PET-OMAD-S (machine-learned potential) predicts that the (100) surface of monoclinic Pd8SbSe2 [C2/m] (13.9 Å thick film) has an E_surf of 0.68 J m⁻². HSEsol+SOC predicts that the (010) surface of monoclinic PbSn5Se6 [C2/m] (6.3 Å thick film) (remark: doubtful: it includes the strain energy of another functional's geometry) has an E_surf of 0.61 J m⁻².